First-principles data

When Hf<sub>0.5</sub>Zr<sub>0.5</sub>O<sub>2</sub> in space group Pca2₁ (No. 29) ((101) thin film, in-plane biaxial strain 0%, one Hf<sub>16</sub>Zr<sub>16</sub>O<sub>64</sub> quasirandom supercell, homogeneous ferroelectric switching with the path passing through the tetragonal polymorph) is calculated with r²SCAN+rVV10, the mean travel of the anions relative to the cations is 0.575 Å and the effective charge of an anion over its travel is -1.96 e.